Computed values

InTa3N6 (space group C2/m) by r2SCAN → atomic volume 13.6 Å^3/atom
YIn4N5 (space group Pmn21) by r2SCAN → atomic volume 15.5 Å^3/atom